Simulation summary

* TaTe2 (space group P6_3mc), gap: HSE06, wavelength: 326, period: 89, width: 27, height: 134: r2SCAN, with independent particles film n at 326 nm 3.85, imaginary part of the film's refractive index at 326 nm 2.20